| Crystal | Symmetry | Case | Method | Remark | ¹⁷⁷Hf HFC principal value Aii (lowest in magnitude) [MHz] | Intermediate-magnitude principal value of the ¹⁷⁷Hf hyperfine tensor [MHz] | Largest-magnitude principal value of the ¹⁷⁷Hf hyperfine tensor [MHz] |
|---|---|---|---|---|---|---|---|
| monoclinic HfO₂ | P2₁/c | substitutional Ti impurity at the Hf site paired with a vacancy on the O sublattice (Ti(Hf)–V(O)), charge -2, spin 1, on the O site with 4 Hf at a mean 2.20 Å, about C1 symmetry, nucleus: Hf with 7 O at 2.04 to 2.27 Å, 3.37 Å from the atom with the most spin | HSE06 | hardly checked against measurements for such a metal; the isotropic part lacks core polarization | 3.08 | 3.48 | 3.60 |